r²SCAN+rVV10 run on clean anatase-TiO2(101) slab, O atom (bonded to Ru, and to Ti of the surface; one of 2 alike) of intact adsorbed RuO4, at a coverage of 0.86/nm² finished: O-Ru bond distance = 1.70 Å, O(adsorbate)-Ti(surface) bond distance = 2.45 Å, height z (z = 0 at the top heavy atom of the adsorbate-free surface) = 1.3 Å